Simulation summary

Formula  Space group  Case  observed  Method  Remark  Result
CrB-type YGe  -  uniaxially strained by -1.2% along [100]  -  optB88-vdW  without LO-TO splitting  highest Γ-point phonon frequency 201 cm^-1
SrAuPdSi2  I-4m2  -  -  r²SCAN  -  volume 19.1 Å3/atom
KNaRb2Se2  P4mm  -  -  GGA-PBEsol  doubtful  directional harmonic mean hole mass ⟨1/mh*⟩⁻¹ 1.656 m_e
SiSn  Cm  1.5 GPa  -  HSE  -  volume 26.2 Å3/atom
InGaSSe  Pm  -  -  r²SCAN+D3(BJ)  -  formation enthalpy -0.71 eV/atom
NiAs-type scandium monotelluride  P6_3/mmc  +1% (11-20) biaxial strain  -  HISS  -  N(E) within ~0.2 eV of EF 0.464 states/eV per atom; average Fermi velocity 5.037 10⁵ m/s; E_strain 2.032 meV per atom; direction-averaged in-plane stress σip (positive for tension) 1.274 GPa
Hg3S2Se  R3m  -  -  PET-OMat-S (machine-learned potential)  -  G_VRH 16.14 GPa; Young's modulus E in the Hill approximation 43.30 GPa; c11 68.54 GPa; c12 36.64 GPa; c13 30.12 GPa; c33 78.79 GPa
KBaAs  F-43m  -  -  mBEEF  -  volume 39.8 Å3/atom
Ca4PbTe5  I4/mmm  +1.8% shear strain between [100] and [001]  -  GGA-PBEsol  without LO-TO splitting  highest Γ-point phonon frequency 185 cm^-1
3R-WS2  R3m  +2.4% uniaxial strain along [1-100]  unstrained WS2 (3R, R3m): optical gap = 2.07 eV  r²SCAN+D3(BJ)  -  calculated electronic band gap 1.02 eV
FeNiP  P-62m  +3.6% shear strain between [11-20] and [0001]  -  r²SCAN  -  mean distance to the closest neighbouring atom 2.254 angstrom; shortest center-to-vertex distance in the Ni coordination polyhedron 2.193 angstrom; longest center-to-vertex distance in the Ni coordination polyhedron 2.305 angstrom
Ba10LaMg  I4/mmm  -  -  MACE-MPA-0 (machine-learned potential)  doubtful: it relaxed to a cell whose proportions differ from the given one's by over 8%  volume 56.2 Å3/atom